Simulation summary

C10H4Br4N2 [Cc] / r2SCAN+D3(BJ) / smallest first-neighbour distance of bromine: 1.900 Å / maximum first-shell bond length around bromine: 1.908 Å
SnIBr$_2$ [No. 12] / HSE06+D3 / smallest first-neighbour distance of bromine: 2.469 Å / maximum first-shell bond length around bromine: 2.469 Å
CsUO3Br [P21/m] / r2SCAN meta-GGA / smallest first-neighbour distance of bromine: 3.102 Å / maximum first-shell bond length around bromine: 3.127 Å
KOsOBr$_4$ [No. 12] / r2SCAN+D3(BJ) / smallest first-neighbour distance of bromine: 2.497 Å / maximum first-shell bond length around bromine: 2.525 Å